Computed values

When trigonal Cd6SeSTe4 (space group P3) (uniaxial [1-100] strain of +2.4%) is calculated with DFT (LDA) (remark: doubtful: the gap is so narrow that the bands may be inverted), the electron band mass is 0.05 mₑ.
When tetragonal RbAgO (space group P4/nmm) is calculated with DFT-PBEsol, the electron band mass is 0.64 mₑ.
When LaScO3 (space group C2/m) (-1% biaxial strain in the (100) plane) is calculated with DFT-PBEsol, the electron band mass is 1.00 mₑ.
We ran DFT-r2SCAN on monoclinic GeSiAs2O (space group Cc) and found that its electron band mass is 0.35 mₑ.